DFT results

When hexagonal GdRb3Si2O7 (P63/mmc) is calculated with DFT (r2SCAN), the magnetic moment is 0.54 μ_B/atom.
When tetragonal V4MgO9 (P4/n) is calculated with r2SCAN+U, the electron density-of-states effective mass is 11 m_0, the effective density of states in the conduction band at 300 K is 9e+20 cm^-3, the spacing of the two lowest conduction bands in the spin channel of the CBM is 0.07 eV, the effective mass of a hole (m*h) is 22 m_0, the valence-band density-of-states effective mass is 23 m_0 and the hole effective density of states (Nv) at 300 K is 2.8e+21 cm^-3.
We ran hybrid DFT (HSE06) on tetragonal CoTl3Br5 (I4/mcm) and found that its calculated E_gap is 3.16 eV.
We ran DFT (r2SCAN) on monoclinic InTl2Fr (P21/m) and found that its interband ε2 at 0.5 eV is 41, its interband ε2 at 0.75 eV is 37, its interband ε2 at 1 eV is 29, its interband ε2 at 1.25 eV is 19, its interband ε2 at 1.5 eV is 15 and its interband ε2 at 2 eV is 17.